Simulation summary

We ran MACE-MPA-0 (machine-learned potential) on Fe2Pd7 (space group Fmmm) and found that its bulk modulus is 163 GPa.
We ran MACE-MPA-0 (machine-learned potential) on ZrZnAg (space group P4/nmm) and found that its bulk modulus is 86 GPa.
We ran GGA-PBEsol on PbCd2SSe2 (space group P-3m1) and found that its bulk modulus is 68 GPa.
When alpha-VIr (space group Cmmm) is calculated with PET-OMAD-S (machine-learned potential), the bulk modulus is 280 GPa.
When BaGaBi (space group P3m1) is calculated with GGA-PBEsol, the bulk modulus is 36 GPa.
We ran PET-OMat-S (machine-learned potential) on Nb3V3Al2 (space group I4mm) and found that its bulk modulus is 149 GPa.
We ran GGA-PBEsol on Cd2Zn3S2Se3 (space group Imm2) and found that its bulk modulus is 64 GPa.
We ran GGA-PBEsol on Hg2BeSSe2 (space group P3m1) and found that its bulk modulus is 57 GPa.